Crystal & Symmetry & System & Theory & Remark & Result & expt. \\
\hline
MgGeN$_2$ & P3m1 & +1% (0001) biaxial strain & DFT-PBEsol & - & lattice constant a 3.241 Å; cell parameter along the c axis 5.343 Å; D$_{calc}$ 4.268 g/cm3; average nearest-neighbor distance ⟨d$_{NN}$⟩ 1.883 Å; longest N bond length in the first coordination shell 2.149 Å; out-of-plane strain ε$_⊥$ for the (0001) orientation -0.489 % & unstrained MgGeN2 (Pna21): density = 4.41 g/cm³ (X-ray density, X-ray powder diffraction) \\
VPbSSe3 & P3m1 & - & DFT (LDA) & doubtful: it includes the strain energy of another functional's geometry & formation energy -0.27 eV atom⁻¹ & - \\
cubic BSb & - & - & DFT-PBE & - & ε(0) 12.0 & - \\
ordered Ge$_{0.5}$Si$_{0.5}$O$_2$ & C222$_1$ & - & DFT-PBE & - & volume per atom 16.0 A^3/atom & - \\
CuAu-ordered Ga2AsSb & P-4m2 & +3% biaxial strain in the (001) plane & PET-OMat-S (machine-learned potential) & - & strain energy 11.96 meV per atom; average of the two in-plane principal stresses (tension taken as positive) 2.283 GPa & - \\
Ti2TaCu3 & P3m1 & - & EAM (force field) & - & lowest optical phonon frequency at Γ (imaginary shown as negative) 35.47 cm^-1 & - \\
BaPd$_2$P$_2$ & P4/mmm & - & DFT-PBEsol & - & formation energy -0.83 eV atom⁻¹ & - \\
MgCuClBr3 & - & sheet & HSE03 & - & net magnetization 0.17 μB/atom & - \\